Calculated properties

Calculations on Sr2Pt4ZnSi3 in P-4m2 with r2SCAN yield a real permittivity ε′ at 633 nm of -7.1 and an absorptive part ε2 of the complex permittivity for 633 nm light of 13.
With r2SCAN, we obtain for LaRhAuAl2 in P4/nmm a real permittivity ε′ at 633 nm of -2.1 and an absorptive part ε2 of the complex permittivity for 633 nm light of 16.